Calculated properties

Calculations on tetragonal CrFeTeO6 (P4_2nm, #102) with r2SCAN meta-GGA yield a magnetic moment per atom of 0.2 μB per atom.
With vdW-DF-cx, we obtain for monoclinic GaVAs2I2 (Cm, #8) (using the AlVAs2I2 cell parameters) a magnetic moment per atom of 0.1 μB per atom.